Computed values

Calculations on SiHF3(a) → SiHF2(a) + F(a) on the Ir(111) facet with harmonic transition-state theory on optB88-vdW//rev-vdW-DF2 (remark: the same calculation in rev-vdW-DF2 missed its lab check on barriers; it probably has a faster way to split) yield a log10 of the forward rate constant in s⁻¹ (200 °C) of 1.0, a log10 of the forward rate constant in s⁻¹ (300 °C) of 2.8, a log10 of the forward rate constant in s⁻¹ (400 °C) of 4.2, a log10 of the backward rate constant in s⁻¹ (300 °C, per site at unit coverages) of 9.2 and a log10 of the reaction probability per collision from the gas (300 °C) of -10.0.
Calculations on the reaction SiHBr3* → SiHBr2* + Br* on Si-terminated TiSi(210) (axes b < c < a) with r²SCAN+rVV10//rev-vdW-DF2 (remark: the same calculation in rev-vdW-DF2 missed its lab check; it probably has a faster way to split) yield an activation barrier from the adsorbed reactant of 0.19 eV and an energy of the transition state relative to the gas-phase reactant of -1.54 eV.